Computed values

PET-OMat-S+D3(BJ) (machine-learned potential) gives zinc peroxide (#205) an average volume per atom of 9.9 Å³ per atom. EV93 predicts that Zn2K3CsSe4 (#8) has a mean electronic dielectric constant ε∞ of 3.978 and a mean long-wavelength refractive index of 1.995.